Calculated properties

[PBEsol0] Cs2RbAgF4 (No. 71) (remark: doubtful: it includes the strain energy of another functional's geometry): enthalpy of mixing ΔH_mix from the Immm end members Cs3AgF4 and Rb3AgF4 = 17.48 meV atom⁻¹